Simulation summary

r2SCAN+rVV10 run on bare Cu(100), Cl atom (bonded to Zr, and to Cu of the surface; one of 4 alike) of intact adsorbed ZrCl4, coverage 0.99 per nm² finished: interatomic distance between bonded Cl and Zr atoms = 2.48 Å, d(Cl–Cu_surf) = 2.39 Å, height along the surface normal, measured from the adsorbate-free slab's topmost heavy atom = 2.5 Å
r2SCAN+rVV10 run on OH-terminated AlN(0001) with H2O replacing OH on one in four of the top Al atoms, Cl atom (bonded to Zr; accepting an H bond from O; one of 4 alike) of intact adsorbed ZrCl4, θ = 1.00 nm⁻² (remark: the slab has an unscreened polarization field; the surface is metastable, as it has a lower form; partly dissociated, with a bond stretched by over 18%; a bond of the surface opens) finished: interatomic distance between bonded Cl and Zr atoms = 2.44 Å, accepted H-bond length (H···acceptor, O donor) = 2.54 Å, height along the surface normal, measured from the adsorbate-free slab's topmost heavy atom = 2.6 Å
r2SCAN+rVV10 run on bare GaN(10-10), Cl atom (bonded to Zr, and to Ga of the surface; one of 4 alike) of intact adsorbed ZrCl4, coverage 1.01 per nm² finished: interatomic distance between bonded Cl and Zr atoms = 2.62 Å, d(Cl–Ga_surf) = 2.42 Å, height along the surface normal, measured from the adsorbate-free slab's topmost heavy atom = 2.1 Å
r2SCAN+rVV10 run on clean Si0.5Ge0.5(100)-p(2×2) with buckled dimers, Cl atom (bonded to Zr; one of 2 alike) of intact adsorbed ZrCl4, θ = 0.82 nm⁻² (remark: one random arrangement of the alloy) finished: interatomic distance between bonded Cl and Zr atoms = 2.34 Å, height along the surface normal, measured from the adsorbate-free slab's topmost heavy atom = 3.5 Å